Formula & Space group & Theory & Result \\
\hline
Zn3PbSn2P6 & P-4m2 & DFT-PBE & elastic constant C44 47.38 GPa \\
trigonal NiPtRu$_2$ & P3m1 & SevenNet-0 (machine-learned potential) & elastic constant C44 54.21 GPa; Poisson's ratio (Hill average) 0.400; longitudinal speed of sound in a polycrystal 5.260 km/s; transverse speed of sound in a polycrystal 2.145 km/s; elastic Debye temperature 303.7 K \\
trigonal SnPb$_2$Se$_3$ & P$\bar{3}$m1 & SevenNet-0 (machine-learned potential) & elastic constant C44 32.24 GPa; Poisson's ratio (Hill average) 0.310; longitudinal speed of sound in a polycrystal 3.031 km/s; transverse speed of sound in a polycrystal 1.591 km/s; elastic Debye temperature 171.8 K \\
rhombohedral Al$_3$Co$_3$MoTi & R$\bar{3}$m & MACE-MPA-0 (machine-learned potential) & elastic constant C44 48.92 GPa; Poisson's ratio (Hill average) 0.319; longitudinal speed of sound in a polycrystal 5.979 km/s; transverse speed of sound in a polycrystal 3.084 km/s; elastic Debye temperature 435.1 K \\